r2SCAN on HSE06 geometries predicts that a copper interstitial defect neighboring nitrogen incorporated on the oxygen sublattice (Cu<sub>i</sub>–N<sub>O</sub>) in monoclinic HfO<sub>2</sub> in P2<sub>1</sub>/c (charge +1, spin 1/2, on the O site with 3 Hf at a mean 2.08 Å, about C1 symmetry, nucleus: Hf with 6 O at 2.05 to 2.23 Å and 1 N at 2.14 Å, 2.9 Å from the atom with the most spin) has a net spin on the atom (in its Voronoi cell) of -0.004 electrons.